First-principles data

According to r2SCAN meta-GGA, Au2MgSiS3Se (space group #8) has a ΔE_f of -0.57 eV/atom.
At the HSE06 hybrid DFT level, Mo2Al3 (space group #139) (-1.2% (001) biaxial strain) shows an average volume per atom of 15.0 Å^3/atom.
At the r2SCAN meta-GGA level, Ca4Au2O (space group P21/m) shows an average volume per atom of 26.3 Å^3/atom.
According to MACE-MPA-0 (machine-learned potential), IrGa2Al6 (space group #189) has a bulk modulus B of 95 GPa.